Simulation summary

PBE0 predicts that wurtzite cadmium oxide has a calculated smallest direct gap of 1.758 eV. In the lab, CdO (Fm-3m) shows a smallest direct gap of 2.22 eV (polycrystal, optical, degenerate n-type, annealed at 800 C, Burstein-shifted, photocurrent spectroscopy).
hybrid DFT (HSE06) gives InNbO6Sr2 [Fm-3m, #225] a calculated smallest direct gap of 5.263 eV.
hybrid DFT (HSE06) predicts that GaIn2N6Sc3 [P3m1, #156] (+1.12% shear, axes [1-100] and [0001]) has a calculated smallest direct gap of 2.288 eV.
DD-RSH-CAM gives magnesium cyanamide [Pnma, #62] a calculated smallest direct gap of 7.200 eV.